Simulation summary

We ran r2SCAN on Al on Ga's site next to Ge on Ga's site in β-Ga2O3 (C2/m) (charge +1, on the Ga site with 6 O at 1.94 to 2.07 Å and the Ga site with 4 O at 1.84 to 1.87 Å) (remark: such values missed their lab check) and found that its O 1s binding energy shift relative to defect-free bulk in the initial-state approximation (single atom 0.8 Å from the defect centre) is 0.95 eV, its mean O 1s BE shift vs. defect-free bulk in the initial-state approximation (2 atoms 2.2 Å from the defect centre, lower-valued of 2 groups at this distance) is 0.18 eV, its O 1s BE shift vs. defect-free bulk in the initial-state approximation (single atom 2.2 Å from the defect centre, higher-valued of 2 environments at this distance) is 1.02 eV, its initial-state O 1s core-level binding-energy shift relative to the perfect crystal (single atom 2.9 Å from the defect center, lower value of the 2 inequivalent sites at that distance) is 0.16 eV, its O 1s BE shift vs. defect-free bulk in the initial-state approximation (single atom 2.9 Å from the defect centre, higher-valued of 2 environments at this distance) is 0.31 eV and its O 1s binding energy shift relative to defect-free bulk in the initial-state approximation (single atom 3.0 Å from the defect centre) is 1.06 eV.